First-principles data

PBEsol gives Sc2VPO8 (space group Amm2) an average volume per atom of 12 Å³ per atom.